transition-state theory on r2SCAN+rVV10 gives the reaction HfCl4 → HfCl3* + Cl* at a full inhibitor layer of dichlorodimethylsilane (bound by SiMe2Cl2 + H* → SiC2H6Cl* + HCl; 3.3 per nm²) on amorphous HfO2 surface with an OH density of 6.7 nm⁻² (lateral cell area 1.19 nm², under 10 Pa of gas) (remark: not checked against measurements; an unconfirmed saddle; one patch of a glass that a learned potential made; with estimated vibrations) a log10 of the pre-exponential factor for the reaction from the adsorbed state in s⁻¹ at 250 °C of 12.7 and a log10 of the rate constant from the adsorbed state in s⁻¹ at 250 °C of -5.8. r2SCAN+rVV10 gives the reaction O-[C4H12NSi]* + MoCl5 → O-MoCl4* + [C4H12NSi]Cl at a full inhibitor layer of bis(dimethylamino)dimethylsilane (bound by SiMe2(NMe2)2 + H* → SiC4H12N* + C2H7N; 2.0 per nm²) on OH- and NH-terminated β-Si3N4(0001) (6.0 OH/nm², 6.0 NH/nm²) (lateral cell area: 1.50 nm²) (remark: not checked against measurements; the slab has a lower form) a reaction energy to the adsorbed products, relative to the separated reactants of 0.23 eV. transition-state theory on rev-vdW-DF2//r2SCAN+rVV10 gives triisobutylaluminium adsorbed on a full inhibitor layer of (dimethylamino)trimethylsilane (bound by SiMe3(NMe2) → SiC5H14N* + ½ H2; 2.0 per nm²) on bare W(110) slab (lateral cell area 1.48 nm², under 10 Pa of gas) (remark: not checked against measurements; with estimated vibrations) a log10(equilibrium coverage) of the molecularly adsorbed species at 250 °C, as a fraction of sites and with reactions neglected of -9.3. optB88-vdW//r2SCAN+rVV10 predicts that H2 adsorbed on a full inhibitor layer of butanoic acid (bound by nPrCOOH → C4H7O2* + ½ H2; 6.1 per nm²) on bare Cu(111) slab (lateral cell area: 1.48 nm²) (remark: r2SCAN+rVV10 missed its lab check on layers' densities and losses) has an E_ads of the molecule (negative = bound) of 0.02 eV. transition-state theory on r2SCAN+rVV10 gives the reaction O-H* + Mo(MeCp)(CO)2(NO) → O-Mo(CO)2(NO)* + MeCpH (Mo(MeCp)(CO)2(NO) = dicarbonyl(methylcyclopentadienyl)(nitrosyl)molybdenum) at a full inhibitor layer of acetic acid (bound by AcOH + OH* → C2H3O2* + H2O; 3.4 per nm²), less one molecule per cell, on amorphous SiO2 surface with an OH density of 4.1 nm⁻² (lateral cell area 1.45 nm², under 10 Pa of gas) (remark: not checked against measurements; a higher saddle may lie on the way; an unconfirmed saddle; one patch of a glass that a learned potential made; the slab has a lower form; with estimated vibrations) a log10(net TOF / s⁻¹) at 150 °C, without competing reactions of -12.5, a log10(net TOF / s⁻¹) at 250 °C, without competing reactions of -10.4 and a log10(net TOF / s⁻¹) at 350 °C, without competing reactions of -9.0. transition-state theory on optB88-vdW//r2SCAN+rVV10 predicts that tricarbonyl(trimethylenemethane)ruthenium adsorbed on a full inhibitor layer of CF3C2H4SH (bound by CF3C2H4SH → C3H4SF3* + ½ H2; 5.6 per nm²) on bare (100) face of TiN (lateral cell area 1.78 nm², under 10 Pa of gas) (remark: not checked against measurements; with estimated vibrations) has a log10(equilibrium coverage) of the molecularly adsorbed species at 250 °C, as a fraction of sites and with reactions neglected of -10.9. transition-state theory on rev-vdW-DF2//r2SCAN+rVV10 predicts that the reaction HfCl4 → HfCl3* + Cl* at a full inhibitor layer of 1-octanethiol (bound by OctSH → C8H17S* + ½ H2; 5.7 per nm²), less one molecule per cell, on bare Ru(0001) slab (lateral cell area 1.57 nm², under 10 Pa of gas) (remark: not checked against measurements; from a constrained structure, not a true saddle; the reference layer relaxed to a lower form; the top may be a constrained point on the way into the layer; with estimated vibrations) has a log10(net TOF / s⁻¹) at 150 °C, without competing reactions of -15.7, a log10(net TOF / s⁻¹) at 250 °C, without competing reactions of -12.8 and a log10(net TOF / s⁻¹) at 350 °C, without competing reactions of -10.8. optB88-vdW//r2SCAN+rVV10 gives the reaction O-H* + Mo(cht)(CO)3 → O-Mo(CO)3(cht·H)* (Mo(cht)(CO)3 = tricarbonyl(cycloheptatriene)molybdenum) on amorphous WO3 with 4.1 OH per nm² (a model of tungsten's native oxide) (1.46 nm² cell) (remark: r2SCAN+rVV10 missed its lab check on barriers; a lower path may exist; one patch of a glass that a learned potential made) an ETS − EIS, with the adsorbed state as initial state (IS) of 0.98 eV and a ΔETS (vs. separated reactants) of -0.07 eV.